{"compound": "CdZnS2", "space_group": "P-4m2, no. 115", "method": "r²SCAN", "strongest infrared line [cm-1]": 244, "strongest infrared line's intensity [km/mol]": 711, "total infrared intensity [km/mol]": 1116, "highest polar longitudinal frequency [cm-1]": 320}
{"compound": "BiZnInS4", "space_group": "Imma", "system": "holes", "method": "HSE06+SOC", "Seebeck coefficient at 300 K (doping 1e+18 per cm³) [μV/K]": 646, "Seebeck coefficient at 300 K (doping 1e+19 per cm³) [μV/K]": 448, "Seebeck coefficient at 300 K (doping 1e+20 per cm³) [μV/K]": 258, "Seebeck coefficient at 300 K (doping 1e+21 per cm³) [μV/K]": 84}
{"compound": "Nb3B3C", "space_group": "Cmcm, no. 63", "method": "r²SCAN", "resistivity at 300 K (a) [μΩ cm]": 24, "resistivity at 300 K (b) [μΩ cm]": 55, "resistivity at 300 K (c) [μΩ cm]": 23}
{"compound": "La2N2Se", "space_group": "C2/c", "method": "r²SCAN+SOC", "remark": "The undoped crystal's own electrons and holes change the coefficient by 10 μV/K or more up to 10¹⁹ per cm³ at 900 K, and the second set's often at heavier doping and lower temperature too. Those values hang on the gap, and on giving electrons and holes the same relaxation time. r2SCAN usually makes a gap too narrow. HSE06 gives these bands a gap of 1.28 eV", "undoped Seebeck coefficient with scattering by density of states (600 K) [μV/K]": -530, "undoped Seebeck coefficient with scattering by density of states (900 K) [μV/K]": -202}
{"compound": "Ba5Bi2OTe", "space_group": "P4/mmm", "method": "r²SCAN+SOC", "remark": "The undoped crystal's own electrons and holes change the coefficient by 10 μV/K or more up to 10¹⁸ per cm³ at 600 K and up to 10¹⁹ at 900 K, and the second set's often at heavier doping and lower temperature too. Those values hang on the gap, and on giving electrons and holes the same relaxation time. r2SCAN usually makes a gap too narrow. HSE06 gives these bands a gap of 0.39 eV", "undoped conductivity over relaxation time (300 K) [×10¹⁸ per Ω m s]": 0.0090, "undoped conductivity over relaxation time (600 K) [×10¹⁸ per Ω m s]": 0.25, "undoped conductivity over relaxation time (900 K) [×10¹⁸ per Ω m s]": 0.96}
{"compound": "potassium germanium fluoride", "space_group": "P63mc, no. 186", "measured": "K2GeF6 (hexagonal): refractive index = 1.383 (at 589 nm, in the basal plane), refractive index = 1.381 (at 589 nm, along c)", "method": "r²SCAN", "refractive indices for light polarised (across c)": 1.412, "refractive indices for light polarised (along c)": 1.405}
{"compound": "K3FeO3", "space_group": "C2/m, no. 12", "system": "calculated at 300 K", "method": "r²SCAN+U", "median free path (heat carriers) [nm]": 7.2, "median speed (heat carriers) [km/s]": 2.6, "median lifetime (heat carriers) [ps]": 2.7}
{"compound": "Bi3ScS6", "space_group": "P21/m", "system": "electrons", "method": "HSE06+SOC", "Seebeck coefficient at 900 K (doping 1e+18 per cm³) [μV/K]": -583, "Seebeck coefficient at 900 K (doping 1e+19 per cm³) [μV/K]": -413, "Seebeck coefficient at 900 K (doping 1e+20 per cm³) [μV/K]": -221, "Seebeck coefficient at 900 K (doping 1e+21 per cm³) [μV/K]": -45}
{"compound": "Hf2TiNi2Rh2As4", "space_group": "Pm, no. 6", "system": "calculated at 600 K", "method": "r²SCAN", "cubic forces at classical thermal displacements percent of harmonic": 26, "four phonon percent of heat carrying phonons scattering": 7, "tunnelling percent of conductivity": 10}
{"compound": "YRuSi", "space_group": "Pnma, no. 62", "method": "r²SCAN", "mean on site force constant (Y) [N/m]": 128, "mean on site force constant (Ru) [N/m]": 148, "mean on site force constant (Si) [N/m]": 145}
{"compound": "OsF6", "space_group": "Pnma", "method": "r²SCAN+rVV10", "mean phonon frequency (Os) [cm-1]": 196, "mean phonon frequency (F) [cm-1]": 324}
{"compound": "ZnInAsSe", "space_group": "R3m, no. 160", "method": "r²SCAN+rVV10", "remark": "without LO-TO splitting", "highest zone-center phonon [cm-1]": 237}
{"compound": "Ag2GaBO4", "space_group": "I-4, no. 82", "method": "r²SCAN", "highest polar longitudinal frequency [cm-1]": 954}
{"compound": "CaCo2P2", "space_group": "I4/mmm", "method": "r²SCAN", "mean on site force constant (Ca) [N/m]": 106, "mean on site force constant (Co) [N/m]": 181, "mean on site force constant (P) [N/m]": 189}
{"compound": "BaErCuS3", "space_group": "Cmcm", "method": "r²SCAN", "formation energy [eV/atom]": -2.00}
{"compound": "Na3VO4·3H2O", "space_group": "R3, no. 146", "method": "r²SCAN", "remark": "without LO-TO splitting", "highest zone-center phonon [cm-1]": 3315}
{"compound": "NaBaIrH6", "space_group": "F-43m", "method": "r²SCAN", "remark": "signs depend on the cell's orientation", "second-harmonic coefficient (d14) [pm/V]": -6.13}
{"compound": "BaGe2P2", "space_group": "P42mc, no. 105", "method": "r²SCAN", "remark": "signs depend on the cell's orientation", "piezoelectric strain coefficient (d15) [pC/N]": -1.8, "piezoelectric strain coefficient (d31) [pC/N]": 0.0, "piezoelectric strain coefficient (d33) [pC/N]": 0.3}
{"compound": "BaMo2O4(PO4)2", "space_group": "P21/c", "system": "holes", "method": "HSE06+SOC", "remark": "The holes are so heavy that they may hop rather than move in bands, which the calculation assumes", "Seebeck coefficient at 600 K (doping 1e+18 per cm³) [μV/K]": 816, "Seebeck coefficient at 600 K (doping 1e+19 per cm³) [μV/K]": 617, "Seebeck coefficient at 600 K (doping 1e+20 per cm³) [μV/K]": 419, "Seebeck coefficient at 600 K (doping 1e+21 per cm³) [μV/K]": 219}
{"compound": "Ca2LaMoO6", "space_group": "P21/c", "method": "r²SCAN+U", "remark": "has imaginary modes", "most imaginary phonon frequency [cm-1]": -70, "highest phonon frequency [cm-1]": 750}
{"compound": "Ti4WIr3", "space_group": "I4/mmm", "method": "PBEsol+SOC", "superconducting gap [meV]": 0.091, "London penetration depth [nm]": 68, "coherence length [nm]": 550, "Sommerfeld coefficient with phonon enhancement [mJ/(K² mol of formula units)]": 16, "states of both spins at Fermi level [per eV per atom]": 0.59, "plasma energy [eV]": 3.5}
{"compound": "C5H4CoNO3P", "space_group": "P21/c, no. 14", "method": "r²SCAN+rVV10", "remark": "without LO-TO splitting", "highest zone-center phonon [cm-1]": 3250}
{"compound": "BaSn2IF5", "space_group": "Pmma, no. 51", "system": "mobile electrons", "method": "r²SCAN+SOC", "highest power factor over relaxation time (with a coefficient of at least 100 microvolt per K, 300 K) [×10¹⁰ W/(m K² s)]": 3.5}
{"compound": "RbNaTiO3", "space_group": "C2/c, no. 15", "method": "r²SCAN", "static dielectric constant": 9.9}